Compound	Space group	System	Theory	Remark	Result
gallium nitride	P63mc	(0001) I2 intrinsic stacking fault, normal strain of −3% across the plane (negative = compressive), σ⊥ held at the resulting value and its work included, one per 50 Å in a periodic cell	TASK on r2SCAN geometries	not checked against measurements	calculated band gap of the unfaulted crystal 3.276 eV
Li3Au	Fm-3m	crystal structure from r2SCAN	HSE06 + Boltzmann transport with a constant mean free path	not checked against measurements; the lattice has imaginary phonons at 295 K in one or more functionals	transverse Lorentz-force magnetoresistance Δρ/ρ (mean over three axes, B × MFP = 100 T nm) 0.85 %; transverse Lorentz-force magnetoresistance Δρ/ρ (mean over three axes, B × MFP = 1000 T nm) 23 %; orbital magnetoresistance with field parallel to current (average of three axes, B times mean free path = 100 T nm) 0.20 %; orbital magnetoresistance with field parallel to current (average of three axes, B times mean free path = 1000 T nm) 10 %
unsaturated bond on a Ge atom bonded to three O atoms, close to the interface of GeO2 on Ge(001)	-	3.7 Å into the amorphous GeO2 from interface 2, total charge +1, reaction: Ge-H + H on an anion → bare Ge + H2	r2SCAN meta-GGA	one path at one site in one model; the end is hardly a minimum; only H's modes are counted; not checked against measurements	zero-point energy contribution to the forward reaction barrier for hydrogen (¹H) -0.141 eV; ZPE correction to the forward barrier (D) -0.099 eV; zero-point energy correction to the reverse barrier for hydrogen -0.020 eV; ΔZPE of the reverse barrier with deuterium -0.014 eV; zero-point vibrational energy (ZPVE) correction to the energy of reaction, with H -0.121 eV; reaction ZPE change, products minus reactants, with D -0.086 eV
beta-silicon nitride	-	Ta(Si), μ_tot(q = +1) = 0 μB, μ_tot(q = 0) = 1 μB	r2SCAN meta-GGA	such values missed their lab check	free-to-bound emission linewidth at 0 K (electron capture in charge state +1) 0.49 eV; emission linewidth at 0 K for hole capture by the 0 charge state 0.51 eV
dissociative ionization of gas-phase GaF2 by electron impact to give GaF⁺ + F + 2e⁻	-	-	CCSD(T)//ωB97X-D3(BJ)	not checked against measurements	thermodynamic threshold energy at 0 K 13.51 eV
zinc oxide	-	(V(Zn) + N(O)) complex, net charge -2, electron spin 1/2, roughly Cs local symmetry	DD-PBE0 on HSE06 geometries	-	integrated spin density summed over all N sites 0.90 electrons; integrated spin density summed over all O sites 0.06 electrons; integrated spin density summed over all Zn sites 0.04 electrons
silicon	-	(N(Si) + Au(Si)) complex, charge +1, spin 1/2, about C1 symmetry, nucleus: Au with 3 Si at 2.42 to 2.44 Å, part of the defect, 2.42 Å from the atom with the most spin	HSE06 hybrid DFT	transition-metal guests' couplings missed their lab check; the orbital term is left out, and may be large	¹⁹⁷Au principal hyperfine coupling constant of smallest magnitude -11.5 MHz; middle-magnitude ¹⁹⁷Au hyperfine A-tensor eigenvalue -67.0 MHz; largest-magnitude principal value of the ¹⁹⁷Au hyperfine tensor -74.9 MHz; core-polarization part of the isotropic ¹⁹⁷Au hyperfine coupling -3.23 MHz
V_O with NH added, near the amorphous HfO2/amorphous InGaZn4O7 interface	-	distance from interface 1 into the amorphous InGaZn4O7: 0.6 Å	r2SCAN meta-GGA	one site in one model; shallow levels aren't counted; the passivant doesn't stay bonded at the defect; includes a wider rearrangement of the stack	equilibrium charge state for EF = E_VBM of a-InGaZn4O7 4 e; q(EF = E_CBM), a-InGaZn4O7 0.00 e
Cu (111), bare	-	reaction C4H10O3P* → C4H9* + HO3P* at a full inhibitor layer of butylphosphonic acid (bound by BuPO3H2 → PC4H10O3* + ½ H2; 5.4 per nm²), 1.48 nm² of surface per supercell	rev-vdW-DF2//r2SCAN+rVV10	r2SCAN+rVV10 missed its lab check on layers' densities and losses; other bonds change too; the products may lie far above their lowest places	energy of reaction to the adsorbed products 2.54 eV
reaction IrCp(CO)2* + O* → IrCp(CO)* + CO2* on Ir(211)	-	-	harmonic transition-state theory on optB88-vdW//rev-vdW-DF2	the same calculation in rev-vdW-DF2 missed its lab check on barriers; a pose with a barely broken bond is lower; a lower path, on which other bonds change too, may exist; only an estimate, as no saddle converged	log10 of the forward rate constant in s⁻¹ at 200 °C, per site at unit coverages -7.3; log10 of the forward rate constant in s⁻¹ at 300 °C, per site at unit coverages -3.8; log10 of the forward rate constant in s⁻¹ at 400 °C, per site at unit coverages -1.4
a-Al2O3 with a surface OH coverage of 7.2 per nm²	-	reaction O-H* + Mo(NtBu)2(NMe2)2 → O-Mo(NtBu)2(NMe2)* + HNMe2 (Mo(NtBu)2(NMe2)2 = bis(tert-butylimido)bis(dimethylamido)molybdenum) at a full inhibitor layer of (dimethylamino)trimethylsilane (bound by SiMe3(NMe2) + H* → SiC3H9* + C2H7N; 2.7 per nm²), less one molecule per cell,, in-plane cell area 1.11 nm², pressure of the gas 10 Pa	transition-state theory on HSE06-D3(BJ)//r2SCAN+rVV10	not checked against measurements; a surface atom is drawn up, over an unknown barrier; crowded by its periodic images; from a constrained structure, not a true saddle; one patch of a glass that a learned potential made; the slab has a lower form; the true top may be higher; with estimated vibrations	log10 of the net turnover frequency in s⁻¹ at 150 °C, neglecting competing reactions -2.5; log10 of the net turnover frequency in s⁻¹ at 250 °C, neglecting competing reactions -3.1; log10 of the net turnover frequency in s⁻¹ at 350 °C, neglecting competing reactions -3.5
gallium arsenide	P63mc	shear displacement of 1/3[-1-123] across the (11-22) slip plane, cut between adjacent atomic planes with a spacing of 1.28 Å	r2SCAN meta-GGA	-	modulus of the Burgers vector for this slip 7.705 Å
Al3Sc	Pm-3m	N migration by the interstitial mechanism, under 1 bar each of NH3 and H2, as if the solution stayed dilute and no compound formed	PBEsol + harmonic transition-state theory on rescaled r2SCAN geometries and vibrations	not checked against measurements; beyond the dilute limit, so only a formal value	base-10 logarithm of the permeability in atoms per meter per second at 100 °C 6.2; base-10 logarithm of the permeability in atoms per meter per second at 400 °C 14.0; base-10 logarithm of the permeability in atoms per meter per second at 800 °C 17.8
single silver adatom on one pseudomorphic layer of Ag on W(110)	-	-	r2SCAN+rVV10	this method missed its lab check on metal adatoms; the clean slab's structure differs between functionals; the added element's arrangement is assumed	adsorption energy relative to the free atom (negative = bound) -2.722 eV
gas-phase ion-pair formation e⁻ + SbHMe2 → SbMe2⁺ + H⁻ + e⁻	-	-	r2SCAN-D4//ωB97X-D3(BJ)	not checked against measurements	thermodynamic threshold energy at 0 K 9.66 eV
Mo (110), bare	-	reaction Ru(tmm)(CO)3 → C7H5O3Ru* + H* (by C-H scission; Ru(tmm)(CO)3 = tricarbonyl(trimethylenemethane)ruthenium) at a full inhibitor layer of pyridine (bound by pyridine → C5H4N* + ½ H2; 4.6 per nm²), less one molecule per cell,, in-plane cell area 1.54 nm², pressure of the gas 10 Pa	transition-state theory on rev-vdW-DF2//r2SCAN+rVV10	not checked against measurements; assumes that the H is carried off; the inhibitors move aside, over an unknown barrier; with estimated vibrations	log10 of the net turnover frequency in s⁻¹ at 150 °C, neglecting competing reactions -9.0; log10 of the net turnover frequency in s⁻¹ at 250 °C, neglecting competing reactions -7.9; log10 of the net turnover frequency in s⁻¹ at 350 °C, neglecting competing reactions -7.1
rutile-phase TiO2 doped substitutionally with 1 Ca in place of Ti and interstitially with 2 H per 8 formula units	-	energetically most favorable arrangement found, stress-free monoclinic cell (Cm)	r2SCAN+rVV10	not checked against measurements	mean titanium–ligand distance 1.934 Å; shortest Ti bond length 1.850 Å; effective number of neighbours coordinating titanium 5.3; maximum displacement d_max of Ti from its ideal site 0.31 Å; mean calcium–ligand distance 2.256 Å; shortest Ca bond length 2.205 Å
reaction IrCl2(g) + e⁻ → IrCl⁻(g) + Cl(g)	-	-	r2SCAN-D4//ωB97X-D3(BJ)	not checked against measurements; a ground state's spin is unsure	thermodynamic threshold energy at 0 K 2.24 eV
interstitial H near the Si3N4/Si(001) interface	-	0.3 Å into the Si from interface 2, bonded to 1 N at charge +1, bonded to 1 Si at charge -1	HSE06 hybrid DFT	one site in one model; this method missed its lab check; includes rebonding	mass-weighted displacement ΔQ between charge states +1 and -1 7.5 amu^½ Å
a rearranged form of amorphous SiO2 with OH, after adsorbing 5.5 HCl per nm²	-	1.45 nm² cell	r2SCAN+rVV10	a rebuilt layer, which a real surface needn't reach; from a provisional projection; one patch of a glass that a learned potential made	H-O ICOHP (avg.), added H attached to 1 O -8.78 eV; mean ICOBI per H–O bond, added H with 1 O neighbors 0.70
amorphous In-Ga-Zn-O (In:Ga:Zn = 1:3:6)	-	11 non-hydroxyl O atoms (those within 4 Å of the defect) at interstitial H (charge +1; as a hydroxyl; nearest metals Zn at 2.4 Å, Ga at 2.4 Å, Ga at 2.5 Å, Ga at 2.5 Å and Zn at 2.6 Å)	r2SCAN meta-GGA	not checked against measurements; a learned potential made the glass; includes a lasting rearrangement of the glass; without the cell's charged background, about 0.2 eV higher per unit of positive charge	mean initial-state O 1s core-level shift (CLS) in binding energy vs. the same atoms without the defect 0.03 eV
amorphous indium zinc oxide with an atomic In:Zn ratio of 1:1	-	Zn atom (bonded to 4 O at 1.89 to 2.01 Å), quenched structure 4, no defects	r2SCAN with semicore states	such values missed their lab check; a learned potential made the glass	⁶⁷Zn C_Q 25.6 MHz
gas-phase dissociative ionization e⁻ + Ta(O)Me2 → Ta(O)Me + CH3⁺ + 2 e⁻	-	-	B2GP-PLYP-D3(BJ)//ωB97X-D3(BJ)	not checked against measurements	thermodynamic threshold energy at 0 K 13.13 eV
loss of one H atom from adsorbed SiH3Br to the surface, forming SiH2Br* and H*, on Si-terminated Mo5Si3(110)	-	-	optB88-vdW//rev-vdW-DF2	the same calculation in rev-vdW-DF2 missed its lab check; the barrier may be too low, as DFT didn't follow the whole path; it probably has a faster way to split	activation barrier relative to the adsorbed reactant 0.00 eV; ETS relative to the gas-phase reactant -1.23 eV
Si–N scission reaction between F⁻ and a water-solvated silicon nitride cluster (Si(NHSiH3)3-NH2)	-	associative pathway, 3 additional explicit waters, etchant concentration 1 mol/L	DLPNO-CCSD(T)/CBS//B3LYP-D4 plus ωB97M-V/SMD solvation	this method missed its lab check	relative Gibbs energy of the pre-reactive complex (25 °C, separated reactants as zero) 30.0 kJ/mol; activation free energy from the separated reactants to the first transition state (Si–F bond formation) at 25 °C 58.7 kJ/mol; free energy of intermediate 1 (adduct) at 25 °C with respect to the separated reactants 44.7 kJ/mol; Gibbs free energy of the second intermediate (adduct) relative to the separated reactants at 25 °C 37.7 kJ/mol; TS3 free energy vs. free reactants (Si-N bond rupture, 25 °C) 64.8 kJ/mol; relative free energy of the product complex (PC) at 25 °C, with the sum of the isolated reactants set to zero -13.9 kJ/mol
amorphous gallium zinc oxide with an atomic Ga:Zn ratio of 5:1	-	Ga atom (bonded to 4 O; 3.94 Å from the defect) at interstitial H (charge +1; as a hydroxyl; nearest metals Ga at 2.5 Å, Ga at 2.5 Å, Zn at 2.6 Å, Zn at 2.9 Å and Ga at 3.1 Å)	LAK on r2SCAN geometries	such values missed their lab check; a learned potential made the glass	⁷¹Ga quadrupolar coupling constant C_Q 10.3 MHz
Zr5Sn3Si	P63/mcm	crystal structure from r2SCAN	HSE06 + Boltzmann transport with a constant relaxation time	the same calculation in r2SCAN missed its lab check on Hall coefficients for a constant mean free path; so anisotropic that a polycrystal's value can lie far from the mean	weak-field ordinary Hall coefficient at 295 K with the magnetic field along the a axis -2.25 ×10⁻¹⁰ m³/C; low-field ordinary RH (295 K, H ∥ c) -4.97 ×10⁻¹⁰ m³/C; ordinary Hall coefficient R0 in the weak-field limit at 295 K, averaged over directions (negative for electron-like carriers) -3.16 ×10⁻¹⁰ m³/C
monoclinic hafnium oxide	-	(F(i) + F(O)) complex, charge -1, spin 1/2, on the O site with 3 Hf at a mean 2.08 Å, about C1 symmetry, nucleus: Hf with 7 O at 2.04 to 2.21 Å, 4.06 Å from the atom with the most spin	r2SCAN on HSE06 geometries	hardly checked against measurements for such a metal; the orbital term is left out, and may be large; the isotropic part lacks core polarization	Hf-177 isotropic HFCC 19.2 MHz; ¹⁷⁷Hf anisotropic hyperfine parameter b (A∥ = a + 2b) -0.78 MHz
β-Ga2O3	C2/m	Cu on Ga's site, charge 0, spin 1, on the Ga site with 6 O at a mean 2.00 Å, about Cs symmetry, nucleus: O with 3 Ga at 1.87 to 2.08 Å and 1 Cu at 1.98 Å, 1.98 Å from the atom with the most spin	DD-PBE0 on HSE06 geometries	-	isotropic hyperfine interaction with the oxygen-17 nucleus -26.6 MHz; A_dip(¹⁷O) (A∥ = A_iso + 2A_dip) -13.0 MHz; spin density integrated over the atom's Voronoi cell 0.143 electrons
Ru (0001), bare	-	reaction [C6H15O3Si]* + Ru(EtCp)(dmpd) → dmpd* + [C6H15O3Si]Ru(EtCp)* (Ru(EtCp)(dmpd) = (2,4-dimethylpentadienyl)(ethylcyclopentadienyl)ruthenium) at a full inhibitor layer of trimethoxy(propyl)silane (bound by Si(nPr)(OMe)3 → SiC6H15O3* + ½ H2; 1.9 per nm²), in-plane cell area 1.57 nm², pressure of the gas 10 Pa	transition-state theory on optB88-vdW//r2SCAN+rVV10	not checked against measurements; from a constrained structure, not a true saddle; the final products' energy is unknown; with estimated vibrations	log10 of the net turnover frequency in s⁻¹ at 150 °C, neglecting competing reactions -38.6; log10 of the net turnover frequency in s⁻¹ at 250 °C, neglecting competing reactions -31.5; log10 of the net turnover frequency in s⁻¹ at 350 °C, neglecting competing reactions -26.6
amorphous In-Ga-Zn-O (In:Ga:Zn = 2:1:1)	-	O atom (neighbours Ga at 1.89 Å (which has 4 O), In at 2.07 Å (4 O), In at 2.30 Å (6 O); 2.07 Å from the defect) at an O vacancy (charge +2; the missing O was bonded to 4 In; nearest metals In at 2.1 Å, In at 2.2 Å, In at 2.6 Å, In at 2.9 Å and In at 3.5 Å)	r2SCAN ΔSCF	not checked against measurements; a learned potential made the glass; without the cell's charged background, about 0.2 eV higher per unit of positive charge	O 1s chemical shift in binding energy, referenced to the average of all O sites in the defect-free film 0.44 eV
reaction SiCl2OH* → SiCl2* + OH* on Mo/Si-terminated tetragonal MoSi2(110)	-	-	harmonic transition-state theory on RPBE//rev-vdW-DF2	-	lg(k_fwd/s⁻¹) at 200 °C 7.1; lg(k_fwd/s⁻¹) at 300 °C 8.0; lg(k_fwd/s⁻¹) at 400 °C 8.6; log10 of the reverse rate coefficient in s⁻¹ per surface site at 300 °C, for unit coverages of the reacting species 11.3